Y2TeO6 (space group P212121)
functional: hybrid DFT (HSE06)
calculated smallest direct band-gap energy Eg,dir: 5.30 eV
calculated E_gap with SO coupling: 5.26 eV
calculated min. direct gap (incl. SOC): 5.30 eV

Zn4BeS5 (space group I-4m2)
functional: GW (G0W0@r²SCAN)
calculated smallest direct band-gap energy Eg,dir: 4.09 eV
Z factor at the valence band edge: 0.79
quasiparticle renormalization factor Z at the CBM: 0.82
calculated E_gap with SO coupling: 4.07 eV
calculated min. direct gap (incl. SOC): 4.07 eV

C20H36Sn2 (space group P-1)
functional: hybrid DFT (HSE06)
calculated smallest direct band-gap energy Eg,dir: 3.45 eV
calculated E_gap with SO coupling: 3.24 eV
calculated min. direct gap (incl. SOC): 3.45 eV

MgThSe3 (space group Cmcm)
functional: hybrid DFT (HSE06)
calculated smallest direct band-gap energy Eg,dir: 1.87 eV
calculated E_gap with SO coupling: 1.43 eV
calculated min. direct gap (incl. SOC): 1.80 eV

KMg2ReN4 (space group Pmn21)
functional: hybrid DFT (HSE06)
calculated smallest direct band-gap energy Eg,dir: 3.76 eV
calculated E_gap with SO coupling: 3.47 eV
calculated min. direct gap (incl. SOC): 3.71 eV

Rb2TiOs3O12 (space group C2)
functional: DFT (r2SCAN)
calculated smallest direct band-gap energy Eg,dir: 0.12 eV
calculated E_gap with SO coupling: 0.00 eV

C4H16I4N2O2Pb (space group P21/c)
functional: hybrid DFT (HSE06)
calculated smallest direct band-gap energy Eg,dir: 2.57 eV
calculated E_gap with SO coupling: 1.64 eV
calculated min. direct gap (incl. SOC): 1.64 eV

Ba2CaSnS4 (space group P2/m)
functional: hybrid DFT (HSE06)
calculated smallest direct band-gap energy Eg,dir: 2.53 eV
calculated E_gap with SO coupling: 2.13 eV
calculated min. direct gap (incl. SOC): 2.50 eV